DFT results

YFeF6 (space group Fm-3m) was studied in DFT-LDA (remark: doubtful), where its directional harmonic mean hole mass ⟨1/mh*⟩⁻¹ equals 1.419 m₀.